Task: estimate the PBEsol result for monoclinic Pb<sub>7</sub>Bi<sub>4</sub>Se<sub>13</sub> in C2/m.
Answer: mean electron mass 0.14 m_e

Task: estimate the r2SCAN result for tetragonal ordered AlAs<sub>0.5</sub>Sb<sub>0.5</sub> in P-4m2 ([100] axis strained uniaxially by -3%).
Answer: mean electron mass 0.19 m_e

Q: What does mBJ give for rhombohedral SnGe<sub>4</sub>Se<sub>3</sub>Te<sub>2</sub> in R3m?
A: The mean electron mass is 0.40 m_e.

Task: estimate the r2SCAN result for orthorhombic ordered Zr<sub>0.75</sub>Hf<sub>0.25</sub>O<sub>2</sub> in Pmm2.
Answer: mean electron mass 0.86 m_e

Q: What does PBE+D3 give for monoclinic ordered Cd<sub>0.625</sub>Hg<sub>0.375</sub>Te in Cm (remark: doubtful: the gap is so narrow that the bands may be inverted)?
A: The mean electron mass is 0.02 m_e.

Q: What does PBE give for monoclinic ordered Zr<sub>0.5</sub>Ti<sub>0.5</sub>O<sub>2</sub> in C2/m (biaxially strained by -1% in the (001) plane)?
A: The mean electron mass is 0.79 m_e.

Task: estimate the r2SCAN result for YGa2AlN4 in R3m.
Answer: mean electron mass 0.39 m_e

Q: What does revPBE give for Ga2AlP3 in Cmc21 (remark: doubtful)?
A: The mean electron mass is 0.33 m_e.

Q: What does LDA give for trigonal ScGe<sub>2</sub>SbTe<sub>5</sub> in P3m1 ([11-20] axis strained uniaxially by +1%) (remark: doubtful: the k-points may have missed a band edge, or a crossing of bands)?
A: The mean electron mass is 0.42 m_e.

Task: estimate the mBJ result for triclinic Li<sub>2</sub>ZnTiH<sub>8</sub> in P-1 ([001] axis strained uniaxially by +3%) (remark: doubtful).
Answer: mean electron mass 1.54 m_e

Q: What does PBEsol give for tetragonal Ba<sub>3</sub>SnS<sub>5</sub> in I4/mcm (ε<sub>biax</sub> = +3% in the (001) plane, all other strains zero)?
A: The mean electron mass is 0.72 m_e.

Task: estimate the TPSS result for Cs2PbO3 in Cmc21 (at 1 GPa).
Answer: mean electron mass 0.49 m_e

Q: What does r2SCAN give for orthorhombic Pb<sub>3</sub>ZrTi<sub>2</sub>O<sub>9</sub> in Pmm2 (ε<sub>biax</sub> = +2% in the (100) plane, all other strains zero) (remark: doubtful)?
A: The mean electron mass is 1.34 m_e.

Task: estimate the GFN1-xTB (tight binding) result for a two-dimensional (2D) nanosheet of ordered WSe<sub>1.5</sub>S<sub>0.5</sub> (+1.2% in-plane biaxial strain).
Answer: mean electron mass 0.43 m_e

Task: estimate the PBE result for monoclinic ordered CdSe<sub>0.25</sub>Te<sub>0.75</sub> in Cm (biaxially strained by +1.2% in the (100) plane).
Answer: mean electron mass 0.05 m_e

Task: estimate the LDA result for monoclinic Al<sub>3</sub>B<sub>4</sub>N<sub>7</sub> in Cm (at 2 GPa).
Answer: mean electron mass 0.56 m_e